DFT results

At the r2SCAN+U level, AgNiFe4F15 (space group P2_1/m) shows an atomic volume of 13 A^3/atom.